First-principles data

compound  space group  method  result
trigonal CsCrOsO6  P312, No. 149  r²SCAN  energy above hull 108 meV/atom; cohesive energy 4.85 eV/atom; density 5.18 g/cm³; formation energy with spin-orbit coupling -1.592 eV/atom
cubic Ba2HfVS6  Fm-3m, No. 225  r²SCAN  electrons per atom (filled shells, Ba 5p) 6.0; band centre from the Fermi level (filled shells, Ba 5p) -12.62 eV; electrons per atom (filled shells, Hf 5d) 2.9; electrons per atom (filled shells, V 3d) 3.6; band centre from the Fermi level (filled shells, V 3d) -2.73 eV; electrons per atom (filled shells, S 3p) 4.9
Ti3PtZn2  P4mm  r²SCAN  nearest neighbours (Ti–Pt) 2.64 Å; nearest neighbours (Ti–Zn) 2.71 Å
K3Ce3MnS8  R-3m  r²SCAN+rVV10  states at the Fermi level 0.98 per eV per atom
tetragonal Pt6ZnBi  P4/mmm, No. 123  r²SCAN  computed band gap 0.00 eV
monoclinic Y2Ag3BiS6  C2/m, No. 12  r²SCAN  elastic constant (C11) 75.0 GPa; elastic constant (C12) 55.1 GPa; elastic constant (C13) 67.8 GPa; elastic constant (C22) 124 GPa; elastic constant (C23) 49.0 GPa; elastic constant (C33) 88.1 GPa
monoclinic Y6CoSe5  C2/m, No. 12  r²SCAN  elastic constant (C44) 48.8 GPa; elastic constant (C55) 52.2 GPa; elastic constant (C66) 41.6 GPa; elastic constant (C15) -9.8 GPa; elastic constant (C25) 8.5 GPa; elastic constant (C35) 0.9 GPa
triclinic C14H18Cu2N2O14  P-1, No. 2  r²SCAN+rVV10  shear modulus 14.0 GPa; Young's modulus 36.1 GPa; Poisson ratio 0.29; density 2.06 g/cm³; hydrostatic bulk modulus 21.3 GPa; universal anisotropy index 6.3